Computed values

SrCoPdO6 [P312] was studied in PET-OMat-S (machine-learned potential), where its shear modulus (Hill average) equals 32.85 GPa, its Young's modulus (Hill average) equals 87.85 GPa, its elastic constant C11 equals 166.2 GPa, its elastic constant C12 equals 94.17 GPa, its elastic constant C13 equals 57.25 GPa and its elastic constant C33 equals 102.0 GPa.